| formula | symmetry | case | method | remark | log10 P (permeability in atoms/m/s, T = 100 °C) | log10 P (permeability in atoms/m/s, T = 400 °C) | log10 P (permeability in atoms/m/s, T = 800 °C) |
|---|---|---|---|---|---|---|---|
| aluminium | Fm$\bar{3}$m | P$_{\mathrm{i}}$ migration, P2 pressure of 1 bar, dilute limit assumed, compound phases excluded | r²SCAN+rVV10 + harmonic transition-state theory on rescaled r²SCAN geometries and vibrations | not checked against measurements; the barrier differs much at the rougher settings that chose the path | -6.7 | 4.0 | 9.0 |
| Ni$_{2}$Al$_{3}$ | P$\bar{3}$m1 | N$_{\mathrm{i}}$ migration, fastest direction, in the (001) plane, at 1 bar N$_{2}$, assuming a dilute solution and no compound formation | PBEsol + harmonic transition-state theory on rescaled r²SCAN geometries and vibrations | not checked against measurements; the lowest interstitial has a host atom off its site, which may take a high barrier to reach; in the undisturbed crystal it would dissolve less, bind to vacancies more strongly and perhaps move faster; the barrier within one plane is at rougher settings; one hop wasn't confirmed by a DFT saddle, so a barrier may be higher; reaching this path from the most stable site may cost more | 1.3 | 8.4 | 11.8 |